Computed values

Calculations on Mg3PAs in Pmm2 (+3% biaxial strain in the (001) plane, other dimensions held) with r2SCAN yield a strain energy per atom of 16.35 meV atom⁻¹ and an average in-plane normal stress (+ tensile, − compressive) of 3.649 GPa.